DFT results

PbPtSe (space group R3) by r2SCAN meta-GGA → magnetic moment 0.00 μB/atom
K2Hf(BO3)2 (space group P21/m) by r2SCAN meta-GGA → magnetic moment 0.00 μB/atom
RbInBr2 (space group P4/mmm) by r2SCAN+rVV10 → magnetic moment 0.00 μB/atom
PrRh2IrB2 (space group Cccm) by r2SCAN+rVV10 (remark: 4f moments left out) → magnetic moment 0.00 μB/atom
Al2WN4 (space group Fd-3m) by r2SCAN meta-GGA → magnetic moment 0.00 μB/atom
Li3S2 (space group P-3m1) by r2SCAN meta-GGA → magnetic moment 0.00 μB/atom
NaYGeSe4 (space group P2_1/m) by r2SCAN meta-GGA → magnetic moment 0.00 μB/atom
CaB2O4 (space group I-4) by r2SCAN meta-GGA → magnetic moment 0.00 μB/atom
antifluorite Mg2Si by r2SCAN meta-GGA → magnetic moment 0.00 μB/atom
NaInSe2 (space group I-42d) by r2SCAN+rVV10 → magnetic moment 0.00 μB/atom
Li3PrBi2 (space group P-3m1) by r2SCAN meta-GGA (remark: 4f moments left out) → magnetic moment 0.00 μB/atom
SrCu2CdCl6 (space group P312) by r2SCAN+D3 → magnetic moment 0.00 μB/atom
CsOsO3N (space group C2/m) by DFT (PBE) → magnetic moment 0.00 μB/atom
LiSb2 (space group P4/mbm) by r2SCAN meta-GGA → magnetic moment 0.00 μB/atom
Tl2Sn2Te3 (space group R-3m) by optB86b-vdW → magnetic moment 0.00 μB/atom
BaAl2SeI6 (space group P1) by r2SCAN+rVV10 → magnetic moment 0.00 μB/atom
RbZr3C2O2 (space group P3m1) by DFT (PBEsol) → magnetic moment 0.00 μB/atom
CaHg2O2 (space group R-3m) by r2SCAN+rVV10 → magnetic moment 0.00 μB/atom
CsTaWO6 (space group Cm) by r2SCAN meta-GGA → magnetic moment 0.00 μB/atom
Rb2Mg2Cr3O12 (space group P2_13) by r2SCAN+rVV10 → magnetic moment 0.00 μB/atom
NaNiGe (space group P4/nmm) by r2SCAN meta-GGA → magnetic moment 0.00 μB/atom
RbBO2 (space group Fd-3m) by r2SCAN meta-GGA → magnetic moment 0.00 μB/atom
Y3Cu2Si4 (space group P-62m) by r2SCAN meta-GGA → magnetic moment 0.00 μB/atom
Pb2SbCl (space group R-3m) by r2SCAN+rVV10 → magnetic moment 0.00 μB/atom
InI2F (space group Cmcm) by r2SCAN+rVV10 → magnetic moment 0.00 μB/atom
Ac2ZnO4 (space group Cmce) by r2SCAN meta-GGA → magnetic moment 0.00 μB/atom
TlCuZrSe3 (space group Cmcm) by r2SCAN+rVV10 → magnetic moment 0.00 μB/atom
Pb4SnSe5 (space group I4/m) by r2SCAN+rVV10 → magnetic moment 0.00 μB/atom
Lu3ScPb2Te2 (space group R-3m) by r2SCAN meta-GGA → magnetic moment 0.00 μB/atom
ZrNbGaC (space group P-6m2) by r2SCAN meta-GGA → magnetic moment 0.00 μB/atom
Na3SbS3 (space group P2_13) by r2SCAN meta-GGA → magnetic moment 0.00 μB/atom
Pb2SnTeSe2 (space group P-3m1) by r2SCAN+rVV10 → magnetic moment 0.00 μB/atom